formula; symmetry; theory; result; lab value
suzukiite (BaVSi2O7); -; r²SCAN+U; "mean-field estimate of the ordering temperature 6.2 K; Curie–Weiss temperature -6.0 K; spin wave (SW) bandwidth W_SW 3.2 meV; maximum magnon propagation speed 2.5 km s⁻¹"; BaVSi2O7 (tetragonal, I4/m): Curie-Weiss temperature -9.2 K (high-temperature fit with temperature-independent term, measured at 0.1 T, magnetic susceptibility)
Cu9O2(PO4)4(OH)2; P-1; DFT-r2SCAN; "second-order elastic constant C44 41.7 GPa; second-order elastic constant C55 58.4 GPa; second-order elastic constant C66 50.4 GPa; second-order elastic constant C14 -13.5 GPa; second-order elastic constant C15 2.4 GPa; second-order elastic constant C16 -8.2 GPa"; -